Calculated properties

When the (001) surface of Pd3PtGe2 (space group C2/c) (7.6 Å film) is calculated with SevenNet-0 (machine-learned potential), the surface energy per unit area is 0.91 J/m^2.